With ωB97X-D3(BJ), we obtain for the gas-phase protolysis Hf(CH3O)Cl3 + CH3OH → Hf(CH3O)2Cl2 + HCl a Hf–Cl bond distance (reacting bond, first reactant) of 2.34 angstrom, a Hf–Cl Mayer bond order in the first reactant (reacting bond) of 1.09, a first reactant's Hirshfeld charge on hafnium of 0.71 e, a d(H–O) of the reacting bond in the second reactant of 0.96 angstrom and a MBO of the reacting H–O bond in reactant 2 of 0.98.
Calculations on a defect pair of Ga incorporated on the Al sublattice and an O vacancy defect (Ga_{Al}–Vac_{O}) in theta-Al2O3 (C2/m, no. 12) (charge -1, spin 1/2, on the Al site with 4 O at a mean 1.77 Å and the O site with 3 Al at a mean 1.79 Å, about C1 symmetry, nucleus: Al with 5 O at 1.89 to 2.05 Å, with the most spin) with r2SCAN on HSE06 geometries yield an atomic spin population (Voronoi partitioning) of 0.286 electrons.
With RPBE//rev-vdW-DF2, we obtain for the elementary step CH3CH2I* → C2H5* + I* over Ru(0001) in the presence of 1.3 adsorbed PhEt molecules per nm² (1.59 nm² cell, PhEt: ethylbenzene) an activation energy from the adsorbed reactant of 0.44 eV and a reverse activation energy relative to the separately adsorbed products of 1.68 eV.
With r2SCAN, we obtain for AlP (F-43m) with 6.25% of the Al atoms replaced by Sn (1.5×10²¹ cm⁻³) (periodic impurity array (q = 0), undoped r2SCAN latt. params., site sym. -43m) (remark: not checked against measurements) a mean radius R1 of the first coordination shell of Sn of 2.517 angstrom, an off-site displacement of the tin atom of 0.00 angstrom and a mean radius R1 of the replaced atom's first coordination shell in the dopant-free host of 2.372 angstrom.
With r2SCAN, we obtain for an extra Bi atom in porous organosilicate glass (SiCOH) with two methyl groups to three Si (charge 0, mean over cells' lowest sites) (remark: the glass is a bond-switching model) a QB(Bi) of 0.07 e and a spin moment of the whole cell (N↑ − N↓) of 3 Bohr magnetons.
Calculations on an O atom (bonded to 3 In and 1 Ga; 2.70 Å from the defect) at an O vacancy holding one H (charge +1; as H on metal; the missing O was bonded to 1 In and 2 Ga; nearest metals Ga at 1.8 Å, Ga at 2.0 Å, In at 2.6 Å, In at 3.3 Å and In at 3.3 Å) in a-InGaO (In:Ga = 2:1) with HSE06 on r2SCAN geometries (remark: such values missed their lab check; a learned potential made the glass) yield an electric quadrupole coupling constant C_Q of the O-17 nucleus of -1.67 MHz.
Calculations on the F-43m SiGe host with manganese incorporated at 1.56% of the germanium lattice positions (3.7×10²⁰ cm⁻³) (ordered alloy phase, periodic dopants in the neutral charge state, undoped r2SCAN lattice vectors, spin-orbit effects omitted) with TASK on r2SCAN geometries (remark: not checked against measurements; its carriers are neither clearly free nor bound) yield a spin magnetic moment per dopant atom of 3.08 Bohr magnetons, a magnetic moment of the manganese atom of 3.79 Bohr magnetons and a magnetic moment on the nearest neighbors of Mn of -0.40 Bohr magnetons.
With harmonic transition-state theory on rev-vdW-DF2, we obtain for the elementary reaction cyclo[CH2CH2CH2CHCH]_ads → cyclo[CH2CH2CHCHCH]_ads + H_ads over Al/Cu-terminated eta2-CuAl(001) (axis setting b < c < a) (remark: this method missed its lab check on barriers) a decadic logarithm of the forward rate coefficient in s⁻¹ at 200 °C of 3.1, a decadic logarithm of the forward rate coefficient in s⁻¹ at 300 °C of 4.9, a decadic logarithm of the forward rate coefficient in s⁻¹ at 400 °C of 6.1, a lg(k_rev/s⁻¹) at 300 °C, site-normalised, unit coverages of 6.5 and a log10 γ at 300 °C, γ = reaction probability per gas-surface collision of -1.7.